First-principles data

Within LAK ΔSCF on r²SCAN geometries, an O atom (neighbours Zn at 2.03 Å (which has 3 O), Zn at 2.03 Å (5 O), Zn at 2.05 Å (4 O), Zn at 2.10 Å (4 O), Zn at 2.23 Å (5 O); 2.54 Å from the defect) at interstitial H (charge -1; as H on metal; nearest metals Zn at 1.6 Å, Zn at 1.7 Å, Zn at 2.4 Å, Zn at 2.6 Å and Zn at 3.1 Å) in non-crystalline In-Zn oxide of metal composition In:Zn = 1:5 (remark: not checked against measurements; a learned potential made the glass; usually not the lowest form at this charge; without the cell's charged background, about 0.2 eV higher per unit of positive charge) is found to have a core-electron binding energy shift ΔCEBE of O 1s from the O mean in the defect-free film of -0.51 eV.

Within hybrid DFT (HSE06), As on Si's site next to interstitial C in diamond cubic Si (Fd-3m) (charge 0, spin 1/2, about Cs symmetry, nucleus: Si with 4 Si at 2.35 to 2.36 Å, 3.32 Å from the atom with the most spin, mean of 2 alike) (remark: sensitive to the k-mesh; the isotropic part lacks core polarization) is found to have a ²⁹Si principal hyperfine coupling constant (smallest in magnitude) of -28.2 MHz, a ²⁹Si A-tensor principal component of second-largest magnitude of -28.9 MHz and a ²⁹Si A-tensor eigenvalue of greatest magnitude of -41.2 MHz.

Within DFT (r2SCAN), a Ga atom (bonded to 4 O at 1.81 to 1.88 Å) in amorphous InGaZnO4 (defect-free, quenched sample 8) (remark: such values missed their lab check; a learned potential made the glass) is found to have a ⁷¹Ga quadrupolar coupling constant C_Q of -14.3 MHz and a η (EFG) of 0.26.

Substitutional titanium on the hafnium site next to an oxygen-site vacancy in baddeleyite-type hafnium dioxide (charge -2, spin 1, on the O site with 4 Hf at a mean 2.20 Å, about C1 symmetry, nucleus: Ti with 6 O at 2.13 to 2.29 Å, part of the defect and with the most spin) was studied in DD-PBE0 on HSE06 geometries (remark: not checked against measurements; the sign means little, as η is near 1), where its quadrupole coupling constant eQV_zz/h for titanium-47 equals 19.7 MHz.

Within rev-vdW-DF2//r²SCAN+rVV10, an AlN(10-10) slab with 1.1 HBr per nm² adsorbed on its originally bare surface (0.93 nm^2 surface supercell) is found to have a vacuum-level shift ΔE<sub>vac</sub> from the unmodified surface, with the slab-interior potential as reference of 0.55 eV.

Within LAK on r²SCAN geometries, diamond-structure Ge (Fd-3m) in which Ga replaces 0.781% of the atoms (N_Ga = 3.4×10²⁰ cm⁻³) (neutral dopants on a regular lattice, r2SCAN cell of the dopant-free crystal, SOC off, L valley used for the CBM) (remark: not checked against measurements) is found to have a free holes per dopant of 1.

the gas-phase reaction InH3 + H2S → InH2(SH) + H2 was studied in ωB97M(2)//PBE0-D3(BJ) (remark: not checked against measurements; the barrier from the reactants' complex may be much higher), where its ΔH‡ (298 K), one step, relative to separated reactants equals 37.7 kJ mol⁻¹.

Within harmonic transition-state theory on r²SCAN+rVV10//rev-vdW-DF2, the reaction acac* → CH3C(O)CC(CH3)O* + H* on Mo(110) (acac: acetylacetonate) (remark: the same calculation in rev-vdW-DF2 missed its lab check on barriers) is found to have a log10 of the forward rate coefficient in s⁻¹ at 200 °C of 10.0, a log10 of the forward rate coefficient in s⁻¹ at 300 °C of 10.6, a log10 of the forward rate coefficient in s⁻¹ at 400 °C of 11.0 and a log10 k<sub>b</sub> (s⁻¹ per site, unit coverages) at 300 °C of 4.3.

Substitutional oxygen on the nitrogen site next to substitutional oxygen on the nitrogen site in β-trisilicon tetranitride (lowest formation energy configuration for each q) was studied in DFT (r2SCAN) (remark: the pair may not be bound; not checked against measurements), where its lowest principal value of the force dipole tensor at defect charge q = +2, Fermi level at the top of the valence band (positive when it dilates the crystal) equals -3.6 eV, its median eigenvalue of P<sub>ij</sub> for q = +2 and E<sub>F</sub> = E<sub>v</sub> (positive = lattice expansion) equals -3.6 eV and its largest principal value of the elastic dipole tensor in charge state +2 with the Fermi level at the VBM (positive for lattice expansion) equals -2.7 eV.

The reaction C4H10O3P* + H2 → BuPO3H2 + H* at a full inhibitor layer of butylphosphonic acid (bound by BuPO3H2 → PC4H10O3* + ½ H2; 5.4 per nm²) on clean Cu(111) (10 Pa gas pressure, 1.48 nm² cell) was studied in transition-state theory on optB88-vdW//r²SCAN+rVV10 (remark: r2SCAN+rVV10 missed its lab check on layers' densities and losses; includes a rearrangement of the surface; other bonds change too; the saddle may be that of another motion; the top comes before the co-reactant splits), where its k<sub>B</sub> T² d ln k/dT for the reaction from the adsorbed state at 250 °C equals 1.07 eV and its log10[k(250 °C)/s⁻¹] for the adsorbed precursor state reacting equals -1.0.

the elementary step N<sub>2</sub>* → 2 N* on the Si termination of tetragonal MoSi<sub>2</sub>(112) at a precoverage of 9.7 N nm⁻² (cell cross-section 1.24 nm^2) was studied in harmonic transition-state theory on rev-vdW-DF2 (remark: this method missed its lab check on clean surfaces' barriers; the surface itself rearranges; the layer has a lower arrangement that the search missed; may include a further rebuilding of the surface), where its log10 of the forward rate coefficient in s⁻¹ at 200 °C equals 0.5, its log10 of the forward rate coefficient in s⁻¹ at 300 °C equals 1.9 and its log10 of the forward rate coefficient in s⁻¹ at 400 °C equals 2.9.

Within ωB97M-V//ωB97X-D3(BJ), the gas-phase ion-pair formation e⁻ + SiH2(NHtBu)2 → SiH2(NHtBu)⁻ + NHtBu⁺ (rearranged) + e⁻ (remark: not checked against measurements) is found to have a 0 K thermochemical limit for the reaction of 8.10 eV.

the bond-breaking step H<sub>2</sub>O* → OH* + H* on oxygen-precovered iridium (111), 5.8 O nm⁻² (cell cross-section 1.03 nm^2) was studied in harmonic transition-state theory on RPBE//rev-vdW-DF2 (remark: any barrier to entering the layer is left out), where its log10 of the reactive sticking coefficient at 300 °C, neglecting site blocking by the layer equals -10.0.

the reaction NbFCl<sub>4</sub>(g) → NbFCl<sub>3</sub>(g) + Cl(g) was studied in ωB97M-V//ωB97X-D3(BJ) (remark: not checked against measurements), where its ΔE<sub>diss</sub>(0 K) equals 2.92 eV.

Within r²SCAN-D4/SMD//B3LYP-D4, the reaction of NH<sub>2</sub>OH with Si(OH)<sub>2</sub>(GeH<sub>3</sub>)<sub>2</sub> in water to give Si(OH)<sub>2</sub>(GeH<sub>3</sub>)(ONH<sub>2</sub>) and GeH<sub>4</sub> (1 molar in pure water, molecules treated as undissociated, explicit solvent omitted) (remark: checked against only a few measurements) is found to have a free-energy change ΔG from reactants to products at 25 °C of -94.2 kJ mol⁻¹.

Within PBEsol on HSE06 geometries, the boron interstitial in alpha-quartz silicon dioxide (P3<sub>2</sub>21, no. 154) (charge +2, spin 1/2, about C1 symmetry, nucleus: Si with 4 O at 1.58 to 1.77 Å, 2.86 Å from the atom with the most spin) (remark: this charge is never the stable one) is found to have a Voronoi spin population of the atom of 0.017 electrons.

Within hybrid DFT (HSE06), substitutional zinc on the aluminum site in monoclinic GaAl<sub>7</sub>N<sub>8</sub> (Cm, no. 8) (ordered-alloy cell, site 2a, N coordination number 4, mean interatomic distance to these N atoms 1.90 Å) (remark: not checked against measurements) is found to have an E<sub>ZPL</sub> (electron capture, initial charge 0) of 4.41 eV, a relaxation energy for electron capture in charge state 0 of 0.56 eV, an average phonon energy for electron capture in charge state 0 of 76 meV, a lower limit of the Huang-Rhys parameter for electron capture at q = 0 of 7.4, a classical ΔE<sub>b</sub> for nonradiative electron capture at charge 0 of 6.64 eV and a PL peak position for radiative electron capture by the 0 charge state of 3.85 eV.

An O atom (bonded to 3 In; to 4 In without the defect; 2.15 Å from the defect) at an O vacancy (charge +2; the missing O was bonded to 4 In; nearest metals In at 2.1 Å, In at 2.3 Å, In at 2.3 Å, In at 2.6 Å and Zn at 3.0 Å) in non-crystalline In-Zn oxide of metal composition In:Zn = 1:1 was studied in LAK on r²SCAN geometries (remark: such values missed their lab check; a learned potential made the glass), where its electric quadrupole coupling constant C_Q of the O-17 nucleus equals 3.87 MHz.

Pd2Al3 (P-3m1) (D513 structure, in tension along [0001], other stresses relaxed) was studied in DFT (r2SCAN), where its true tensile stress σ at ε = 1% equals 2.32 GPa, its true tensile stress σ at ε = 2.5% equals 5.42 GPa, its true tensile stress σ at ε = 5% equals 9.41 GPa, its true tensile stress σ at ε = 7.5% equals 12.3 GPa, its true tensile stress σ at ε = 10% equals 14.3 GPa and its true tensile stress σ at ε = 12.5% equals 15.7 GPa.

A Ga atom (neighbours O at 1.82, 1.85 and 1.87 Å; H at 1.55 Å; nearest metal Ga at 3.10 Å; 1.55 Å from the defect) at an O vacancy holding two H (charge 0; as two H on metals; the missing O was bonded to 2 Ga and 2 Zn; nearest metals Zn at 1.8 Å, Ga at 2.0 Å, Ga at 2.1 Å, Zn at 2.3 Å and Ga at 3.3 Å) in non-crystalline Ga-Zn oxide of metal composition Ga:Zn = 5:1 was studied in DFT (r2SCAN) (remark: not checked against measurements; a learned potential made the glass; with the core hole its sign may differ), where its initial-state ΔBE(Ga 1s) vs. the Ga mean in the defect-free film equals -0.08 eV and its Ga 1s BE shift (initial state only, same atom, defective minus pristine) equals -0.27 eV.

Within ωB97M-V//ωB97X-D3(BJ), the gas-phase dissociation ZrMeCl3⁻ → ZrMeCl2⁻ + Cl (remark: not checked against measurements; a ground state's spin is unsure) is found to have a reaction energy for dissociation at 0 K of 5.27 eV.

Within ωB97M-V/SMD//B3LYP-D4 with 12 explicit outer waters, the reaction [VF<sub>5</sub>(H<sub>2</sub>O)]²⁻ + F⁻ ⇌ [VF<sub>6</sub>]³⁻ + H<sub>2</sub>O in aqueous solution (remark: this method missed its lab check; the method's mean absolute error on like measurements is 1.8 log units) is found to have a log K for binding at 25 °C of -3.7 and a standard Gibbs free energy of reaction at 25 °C of 21.1 kJ mol⁻¹.

Within r²SCAN+rVV10, tetragonal (P42/nmc) ZrO2 with Sc on 18.8% of the cation sites and compensating vacancies on 4.69% of the O sites (stress-free, one quasi-random Zr26Sc6O61 cell) (remark: this method missed its lab check) is found to have an average low-frequency dielectric constant at constant strain of 29.4, a smallest principal component of the clamped static dielectric tensor of 24.0, an intermediate principal static κ at fixed strain of 30.6 and a highest principal static k value at fixed strain of 33.6.

the solution-phase equilibrium [SrCl(H<sub>2</sub>O)<sub>7</sub>]⁺ ⇄ [SrCl(OH)(H<sub>2</sub>O)<sub>5</sub>] + H⁺ + H<sub>2</sub>O (solvent: water) was studied in PBE0-D3(BJ)/SMD//B3LYP-D4 with no outer waters and a literature proton hydration energy (remark: the same calculation in ωB97M-V/SMD missed its lab check; the method's mean absolute error on like measurements is 4.1 log units), where its dissociation constant (pKa, 25 °C) equals 17.0.